Computed values

formula, space group, method, compression modulus [GPa]
Nb4CN2, I-4m2, PBEsol, 290
LuGaO3, R3c, MACE-MPA-0 (machine-learned potential), 151
In3AlO6, R3, PBEsol, 178
HfZrNi2Sn2, R3m, PET-OMat-S+D3(BJ) (machine-learned potential), 136